PbMnO₃ (space group R3̄c), at 2.5 GPa
functional: RPBE
electronic DOS in a window of about ±0.2 eV centered on the Fermi energy: 0.264 states/eV per atom
DOS spin polarization near EF: 93.60 %
maximum local spin moment: 2.561 μB

gamma-CuBr (space group F-43m), +1.6% uniaxial strain along [110]
functional: LDA
remark: doubtful: the cell may not be fully relaxed
E(ε) − E(0): 0.576 meV atom⁻¹
longitudinal stress in uniaxial tension (+) or compression (−): 0.362 GPa

SnHfGe₂O₈ (space group I4̄)
functional: SevenNet-l3i5 (machine-learned potential)
C44: 43.11 GPa
Hill-averaged Poisson ratio: 0.351
aggregate compressional wave velocity VP: 6.151 km/s
transverse acoustic velocity vT in polycrystalline form: 2.944 km/s
Debye temperature from elastic constants: 447.3 K

ReO3-type WO₃, +1% isotropic strain within the (001) plane
functional: PBE
remark: doubtful
me*: 0.25 m0
measured: unstrained WO3 (P21/c): electron mass = 0.9 m_e (298 K, approximate value)

cubic spinel In₂ZnO₄
functional: PBE
remark: doubtful
bulk modulus B: 135 GPa

L10 PtFe, -0.5% isotropic strain within the (001) plane
functional: PBE
wavenumber of the lowest-lying optical phonon at the Brillouin zone centre (negative if imaginary): 154.0 1/cm

SnOS (space group P2₁3)
functional: optB88-vdW
remark: doubtful
aggregate compressional wave velocity VP: 4.318 km/s
transverse acoustic velocity vT in polycrystalline form: 1.368 km/s
Debye temperature from elastic constants: 181.0 K

Ga₂AlSbAs₂ (space group P3m1)
functional: PBEsol
formation energy: -0.2 eV atom⁻¹